DFT results

YAu2Zn5 [Immm]
functional: PET-OMAD-S (machine-learned potential)
formation energy per atom: -0.4 eV atom⁻¹

AuH₆NaRb₂ [I4/mmm, no. 139]
functional: RPA@r2SCAN
remark: doubtful: it includes the strain energy of another functional's geometry
formation energy per atom: -0.1 eV atom⁻¹

Ir₄NiRu₅ [P4/mmm, no. 123]
functional: SevenNet-0 (machine-learned potential)
formation energy per atom: 0.0 eV atom⁻¹

S₆Se₂Sn₃Ta [Pm, no. 6]
functional: rev-vdW-DF2
formation energy per atom: -0.6 eV atom⁻¹

MnSb₂Sr [P4/nmm, no. 129]
functional: LDA
formation energy per atom: -0.4 eV atom⁻¹

Hf2ZrTi3Sn3 [Amm2]
functional: HSE06
formation energy per atom: -0.4 eV atom⁻¹

LiO₆Pb₂Ti [R3, no. 146]
functional: r²SCAN
formation energy per atom: -1.9 eV atom⁻¹

CoCu₂Sc₃ [P4/mmm, no. 123]
functional: PET-OMat-S (machine-learned potential)
formation energy per atom: -0.3 eV atom⁻¹

Ir5Co7 [P3m1]
functional: HSE06
remark: not the ground state; doubtful: it includes the strain energy of another functional's geometry
formation energy per atom: 0.0 eV atom⁻¹

Ca₂IP [P3m1, no. 156]
functional: PET-OMat-S+D3(BJ) (machine-learned potential)
formation energy per atom: -1.5 eV atom⁻¹

ordered Cd₀.₂₅Mg₀.₇₅Se [Pmm2, no. 25]
functional: r²SCAN
formation energy per atom: -1.3 eV atom⁻¹

S₆Ti₃V [R-3, no. 148]
functional: HSE06
remark: doubtful: it includes the strain energy of another functional's geometry
formation energy per atom: -1.5 eV atom⁻¹

AsMg₂P₃Pb₂ [C2, no. 5]
functional: r²SCAN
formation energy per atom: -0.2 eV atom⁻¹

ordered Cd₀.₅Mg₀.₅Se [P3m1, no. 156]
functional: PBEsol+D3(BJ)
remark: doubtful: it includes the strain energy of another functional's geometry
formation energy per atom: -0.8 eV atom⁻¹

ordered AlAs₀.₈₇₅Sb₀.₁₂₅ [I-42m, no. 121]
functional: r²SCAN
formation energy per atom: -0.6 eV atom⁻¹

Mn2Co3Si [P-3m1]
functional: WC
remark: doubtful: it includes the strain energy of another functional's geometry
formation energy per atom: -0.3 eV atom⁻¹

Pd6Au5In [P2/m]
functional: HSE06
formation energy per atom: -0.3 eV atom⁻¹

P₂Pd₂Y [P4/nmm, no. 129]
functional: WC
remark: doubtful: it includes the strain energy of another functional's geometry
formation energy per atom: -1.0 eV atom⁻¹

Co₂GaTa [P4/mmm, no. 123]
functional: RPA@PBEsol
remark: doubtful: it includes the strain energy of another functional's geometry
formation energy per atom: -0.2 eV atom⁻¹

HfNbSi₂TaW [Ama2, no. 40]
functional: PBEsol
formation energy per atom: -0.5 eV atom⁻¹

Ga7N2P5 [I-4m2]
functional: PBEsol
formation energy per atom: -0.3 eV atom⁻¹

Li₂S₃SeTa₂ [P3m1, no. 156]
functional: PBEsol
formation energy per atom: -1.3 eV atom⁻¹

BePbSe₃Sn [I4mm, no. 107]
functional: r²SCAN
formation energy per atom: -0.4 eV atom⁻¹

PbZn2O3 [Immm]
functional: LDA
formation energy per atom: -1.5 eV atom⁻¹